Simulation summary

Within GGA-PBEsol, B8 Co1 Fe6 Ni1 [C2, monoclinic] is found to have an average bond length from Ni to its 7 closest atoms of 2.129 angstrom and an average bond length from Co to its 7 closest atoms of 2.095 angstrom.